Computed values

## layer of atomic H on the Mo(110) surface, 14.3 × 10¹⁴ H atoms/cm²
BEEF-vdW on rescaled rev-vdW-DF2 geometries results
remark: the same calculation in rev-vdW-DF2 missed its lab check on pure metals
mean adsorption energy per H atom (H taken from gaseous ½ H2, negative if exothermic): -0.55 eV

## bare (0001)-oriented ruthenium surface, C atom (bonded to 2 H, C and S) of intact adsorbed EtSH, adsorbed at a surface density of 0.99 × 10¹⁴ per cm²
RPBE ΔSCF on r2SCAN+rVV10 geometries results
remark: not checked against measurements; at best metastable, as a reacted form is lower
core-level C 1s binding-energy shift (relative to C bonded to 2 H, C and S in gaseous EtSH, after adding the adsorbate-free surface's work function): -1.61 eV

## gas-phase dissociative ionization e⁻ + BCl(OtBu) → BCl⁺ + OtBu + 2 e⁻
ωB97M-V//ωB97X-D3(BJ) results
remark: not checked against measurements
minimum energy thermochemically required for the reaction at 0 K: 14.05 eV

## R-type MoS2 homobilayer switching from AbA BcB to AbA CaC stacking by interlayer sliding, vertical pressure Pz = 0.5 GPa, site labels in bottom-up order, uppercase anions
optB86b-vdW results
remark: not checked against measurements
a (fixed at the monolayer value): 3.161 Å
change in the electrostatic potential step (top vacuum minus bottom vacuum): 135.2 mV
switchable 2D polarisation (half the magnitude of the change in vertical dipole per unit area): 0.599 pC/m
monolayer 2D elastic constant C11: 138.8 N/m
monolayer 2D elastic constant C12: 32.5 N/m

## dissociation of adsorbed CH2CHCH2 into CH2CHCH* and H* on Si-terminated CoSi2(111)
optB88-vdW//rev-vdW-DF2 results
remark: the same calculation in rev-vdW-DF2 missed its lab check; the barrier may be too low, as DFT didn't follow the whole path
activation energy from the adsorbed reactant: 0.83 eV

## bond-breaking step that turns adsorbed AlH3 into adsorbed AlH2 plus hydrogen adatom on Al/Ir-terminated IrAl(110)
r2SCAN+rVV10//rev-vdW-DF2 results
remark: the same calculation in rev-vdW-DF2 missed its lab check
transition-state energy relative to the gas-phase reactant: -4.18 eV

## amorphous SiO2 with a surface OH density of 4.1 nm⁻², N atom (in C8H25N4Sn; bonded to H, 2 C and Sn) of reacted Sn(NMe2)4 (turned into C8H25N4Sn (with H from the slab, on O)), adsorbed at a surface density of 0.69 × 10¹⁴ per cm²
r2SCAN+rVV10 results
remark: one small patch, and a learned potential made the glass; the surface is metastable, as it has a lower form; other products may be lower
d(N–H): 1.02 Å
shortest N–C bond: 1.47 Å
largest bond length d(N–C): 1.48 Å
d(N–Sn): 2.39 Å
height h above the top non-H atom of the adsorbate-free slab: 0.8 Å

## Cu (111), bare, RuO4 adsorbed on a full inhibitor layer of butanethiol (bound by BuSH → C4H9S* + ½ H2; 6.1 per nm²), 1.48 nm² supercell
transition-state theory on optB88-vdW//r2SCAN+rVV10 results
remark: not checked against measurements; the adsorbed precursor is ionized, so this holds only at about one per cell; with estimated vibrations
Arrhenius Ea for molecular desorption at 250 °C: 0.82 eV
log10 of the rate coefficient for molecular desorption in s⁻¹ at 150 °C: 5.5
log10 of the rate coefficient for molecular desorption in s⁻¹ at 250 °C: 7.5
log10 of the rate coefficient for molecular desorption in s⁻¹ at 350 °C: 8.7

## an O vacancy in amorphous In-Ga-Zn oxide (In:Ga:Zn = 1:3:6), 154-atom sample no. 8
HISS results
remark: a learned potential made the glass; not checked against measurements
+2/0 transition level depth below the conduction band edge, from the global-minimum site of each charge state: 0.36 eV

## layer of adsorbed NH on the Si-terminated PtSi(011) slab (axes labelled so that b < a < c), surface cell area 1.58 nm²
rev-vdW-DF2 results
remark: the surface itself rearranges; lies above a mixture of thinner and denser layers in rev-vdW-DF2
work function Φ at 5.1 nm⁻²: 4.22 eV
q_Bader per adsorbate (average, 5.1 nm⁻²): -1.25 e
work function Φ at 10.8 nm⁻²: 4.75 eV
q_Bader per adsorbate (average, 10.8 nm⁻²): -1.15 e

## an O vacancy near the interface of amorphous SiO2 on amorphous InGaZnO4 (model 2), 5.4 Å into the amorphous SiO2 from interface 1, total charge 0, reaction: Si-Si + H2O → Si-OH + H-Si
r²SCAN results
remark: one path at one site in one model; may include a change elsewhere in the stack; only H's modes are counted; not checked against measurements
zero-point vibrational energy (ZPVE) correction to the forward barrier height, with H: -0.158 eV
change in forward barrier height due to zero-point energy, deuterated: -0.112 eV
zero-point correction to the reverse barrier with hydrogen: -0.102 eV
ZPE correction to the reverse activation energy (D): -0.072 eV
ZPE correction to the reaction energy (H): -0.056 eV
ZPE correction to the reaction energy (D): -0.040 eV

## germanium, Cu_{Ge}
r²SCAN results
closest copper–germanium distance, charge state -1: 2.28 Å
magnitude of the Cu displacement from its lattice site for defect charge -1: 0.01 Å
closest copper–germanium distance, charge state -2: 2.28 Å
magnitude of the Cu displacement from its lattice site for defect charge -2: 0.03 Å

## a-InGaZnO4 (cooling rate 3 K/ps), H atom (of a hydroxyl; nearest O at 1.001 and 1.63 Å; its O has Ga at 1.84 Å (which has 4 O), Zn at 2.00 Å (5 O)) at interstitial H (charge -1; as a hydroxyl; nearest metals Ga at 2.2 Å, In at 2.5 Å, Zn at 2.6 Å, Ga at 2.7 Å and Ga at 2.8 Å)
r²SCAN results
remark: such values missed their lab check, which had only other elements; a learned potential made the glass; it may ionize in a larger cell; metals trap two of the electrons, and in HSE06 such forms are almost never as stable as charge +1; includes a lasting rearrangement of the glass
C_Q(²H): 0.186 MHz
asymmetry ηQ of the quadrupole coupling tensor: 0.15

## (10-10) face of AlN with no preadsorbed species, etch step Br2(g) → Br (on 1 Al and 1 N) + Br (on 1 Al) (Br2 breaking its Br-Br bond), 0.93 nm² surface cell
r2SCAN+rVV10 results
TS bond distance of the Br–Br bond cleaved in the reaction: 2.60 Å

## neutral loss of OH on electron ionization of gaseous TeO(OH) (products: TeO⁺ + OH + 2 e⁻)
PBE0-D3(BJ)//ωB97X-D3(BJ) results
remark: not checked against measurements
minimum energy thermochemically required for the reaction at 0 K: 12.11 eV

## substitutional Ga on the Al site at the 180° domain wall lying in the (10-10) plane of wurtzite AlN, inversion boundary IDB* with zigzag structure, defect with q = 0, periodic wall area 93 Å² per defect
r2SCAN+rVV10 results
shortest bond distance around Ga at the energetically preferred domain-wall site: 1.93 Å
q_Bader(Ga) at the most stable domain-wall site: 1.66 e
distance from Ga to its nearest bonded neighbor in the preferred domain: 1.94 Å
QTAIM (Bader) net charge of Ga in its favored domain: 1.66 e

## β-silicon nitride, Ti_{Si}–V_{N} center, charge 0, spin 1/2, on the N site with 3 Si at a mean 1.73 Å, about Cs symmetry, nucleus: Si with 4 N at 1.70 to 1.75 Å, 2.96 Å from the atom with the most spin, mean of 2 alike
HSE results
remark: the isotropic part lacks core polarization
²⁹Si principal hyperfine coupling constant (smallest in magnitude): -13.6 MHz
²⁹Si hyperfine parameter A2 (principal values ordered by magnitude): -14.1 MHz
silicon-29 hyperfine interaction along the principal axis of strongest coupling: -16.5 MHz

## gaseous Mo(CO)2⁺, sextet, cation of: dicarbonylmolybdenum
ωB97X-D3(BJ) results
zero-point energy: 0.394 eV
lowest harmonic vibrational wavenumber: 40 cm-1
highest normal-mode frequency (harmonic): 2322 cm-1

## bare TiN(100), reaction [C5H9O2]* + MoO2Cl2 → Cl* + [C5H9O2]MoO2Cl* at a full inhibitor layer of pivalic acid (bound by tBuCOOH → C5H9O2* + ½ H2; 3.9 per nm²), less one molecule per cell,, 1.78 nm² cell
rev-vdW-DF2//r2SCAN+rVV10 results
remark: not checked against measurements; a higher saddle may lie on the way; an unconfirmed saddle; other bonds change too; the adsorbed precursor is ionized, so this holds only at about one per cell
activation energy from the adsorbed state: 2.24 eV

## Al-doped m-HfO2 (P21/c), 6.25 cat% Al, with 1.56% compensating O vacancies, +1% biaxial strain relative to the polar phase's (111) plane, lowest-energy orientation for this phase, one Hf30Al2O63 SQS cell
r²SCAN results
remark: not checked against measurements; the monoclinic phase is strongly distorted
theoretical VBM–CBM gap (counting any defect levels): 4.7 eV

## amorphous Al2O3 with 7.2 OH per nm², H2 adsorbed on a full inhibitor layer of isopropanol (bound by iPrOH + OH* → C3H7O* + H2O; 3.6 per nm²), 1.11 nm² cell
ωB97M-V//r2SCAN+rVV10 results
remark: r2SCAN+rVV10 missed its lab check on layers' densities and losses; one patch of a glass that a learned potential made; the slab has a lower form
E_ads of the molecule (negative = bound): -0.16 eV

## Ti:HfO2 in the non-polar Pbcn phase, 6.25% Ti on cation sites, -3% biaxial strain relative to the polar phase's (001) plane, lowest-energy orientation for this phase, one Hf30Ti2O64 SQS cell
r²SCAN results
remark: not checked against measurements
smallest of the three pseudocubic lattice parameters: 4.861 Å
median of the three pseudocubic lattice parameters: 5.085 Å
max(apc, bpc, cpc): 5.790 Å

## monoclinic hafnium oxide in P21/c, Au_{Hf}, spin magnetic moments of 0 and 1 μB in charge states -3 and -4, respectively
r²SCAN results
remark: it has rearranged away from the named sites; one charge is never the lowest (negative U); this method missed its lab check
(-3/-4) level relative to the valence band maximum: 4.57 eV
(-3/-4) level's depth below the conduction band minimum: 0.02 eV

## silicon, Se_{Si}–H_{i} center, charge 0, C3v symmetry, local vibrational mode: the highest of 2, mainly a stretch of Si-H
r²SCAN results
remark: a nearby empty level may soften the modes too much
harmonic frequency: 1946 cm-1
harmonic vibrational frequency (64-site supercell, single k-point): 1938 cm-1
harmonic vibrational frequency of the deuterated defect (H → D): 1396 cm-1
wavenumber ν̃ in the harmonic approximation (Si-30 replacing one Si-28 atom 1.52 Å away from the defect's H): 1944 cm-1

## gas-phase dissociative ionization e⁻ + BCl2(acac) → BCl2 + acac⁺ (rearranged) + 2 e⁻, acac: acetylacetonato
ωB97M-V//ωB97X-D3(BJ) results
remark: not checked against measurements
minimum energy thermochemically required for the reaction at 0 K: 14.12 eV

## HfZrO4 in Pc, Si on Hf's site next to interstitial O, polar orthorhombic phase, Hf and Zr in alternate (001) planes, charge 0
r²SCAN results
remark: such values missed their lab check, which had only other elements
Zr 3d core-electron binding energy shift ΔCEBE referenced to defect-free bulk (initial-state model, mean of 2 atoms at a distance of 3.5 Å from the defect centre): -0.12 eV
initial-state Hf 4f ΔBE referenced to the defect-free host (1 atom, distance to defect center 3.6 Å, algebraic minimum over 2 nonequivalent sites at that distance): -0.34 eV
initial-state chemical shift of the hafnium 4f binding energy, referenced to the perfect lattice, for the atom with the higher value of 2 distinct kinds lying 3.6 Å from the centre of the defect: -0.04 eV
initial-state Zr 3d BE shift vs. pristine bulk (one atom, 3.6 Å from defect center): 0.21 eV

## interstitial Ir in amorphous TiSi, starting positions at the largest voids, after relaxation, mean over sites
PBEsol on r2SCAN geometries results
remark: not checked against measurements; a learned potential made the glass
E_sol vs. bulk Ir: -1.29 eV

## ion-pair production in the gas phase (e + B(CF3)Cl2 → B(CF3)Cl⁺ + Cl⁻ + e)
B2GP-PLYP-D3(BJ)//ωB97X-D3(BJ) results
remark: not checked against measurements
minimum energy thermochemically required for the reaction at 0 K: 9.81 eV

## indium- and lutetium-codoped wurtzite AlN, with 4.17% and 4.17% of cation sites occupied, respectively, zero stress, single Al44In2Lu2N48 SQS, monodomain state
r2SCAN+rVV10 results
remark: not checked against measurements
elastic tensor component C11: 376 GPa
elastic tensor component C12: 140 GPa
elastic tensor component C13: 112 GPa
elastic tensor component C33: 352 GPa
elastic tensor component C44: 112 GPa

## second transition state in the aqueous cleavage of the Si-O bond of Si(CH2Cl)(OH)2-OSiH3 (a cluster model of a low-k film or a silane's monolayer) by HF with H3O⁺, 3 further explicit waters, etchant at 1 mol/L, its parts already together, associative path; at this point: H transfer
B3LYP-D4/C-PCM results
interatomic distance r(Si-O) for the bond to the departing group: 1.821 Å
imaginary frequency (absolute value): 488 cm-1

## dimerized Si0.5Ge0.5(100)-(2×1) with all dimer atoms singly capped by hydrogen, etch step (*Ge)2(*GeH)SiH + HF(g) → (*Ge)(*GeH)SiHF + *GeH (HF breaking the Si-Ge back bond), Si site with initial bond lengths Si-H 1.49 Å and Si-Ge 2.38, 2.39, 2.45 Å, breaking the 2.39 Å bond, 1.22 nm² cell
r2SCAN+rVV10 results
remark: not checked against measurements; one random arrangement of the alloy
energy of adsorption before reaction (negative = favourable): -0.24 eV
product energy relative to the separated reactants: -0.48 eV

## [MoOF4(OH)]⁻ in aqueous solution, octahedral, S = 0
ωB97M-V/SMD//B3LYP-D4 with no outer waters results
smallest Mo–F Wiberg bond index (WBI): 0.41
largest WBI among the Mo–F bonds: 0.62
Mo–O(oxo) Wiberg bond order: 1.89
molybdenum–hydroxo Wiberg bond order (WBO): 0.95